DFT results

Calculations on orthorhombic Ni3Si2 in Cmcm, no. 63 with DFT-PBEsol yield a calculated band-gap energy of 0.0 eV.
With r2SCAN+rVV10, we obtain for orthorhombic strontium digermanide in Pnma, no. 62 a calculated band-gap energy of 0.6 eV.
Calculations on trigonal KPr2Te3 in P-3m1, no. 164 with r2SCAN+rVV10 (remark: 4f levels left out) yield a calculated band-gap energy of 0.0 eV.
Calculations on monoclinic Sr2Pt2Ga in C2/c, no. 15 with DFT-r2SCAN yield a calculated band-gap energy of 0.0 eV.
Calculations on monoclinic Hg3SeS2 in Cc, no. 9 with HSE06+D3 yield a calculated band-gap energy of 0.2 eV.
With DFT-r2SCAN, we obtain for GdIrIn in P-62m a calculated band-gap energy of 0.0 eV.
Calculations on rhombohedral HoTaN2 in R-3m, no. 166 with DFT-r2SCAN (remark: 4f levels left out) yield a calculated band-gap energy of 0.0 eV.
Calculations on tetragonal Zn23Be9O32 in P-4, no. 81 (no spin) with DFT-HSE06 yield a calculated band-gap energy of 3.5 eV.
With DFT-r2SCAN, we obtain for trigonal InRu2O6 in P-3m1, no. 164 a calculated band-gap energy of 0.0 eV.
Calculations on monoclinic Mg3Al14O24 in Cm, no. 8 with DFT-HSE06 yield a calculated band-gap energy of 6.5 eV.
Calculations on tetragonal S12A7 in I-4, no. 82 with DFT-HSE06 yield a calculated band-gap energy of 2.8 eV.
With G0W0 with spin-orbit coupling, we obtain for tetragonal AgCd2AlSe4 in I-42m, no. 121 a calculated band-gap energy of 2.0 eV.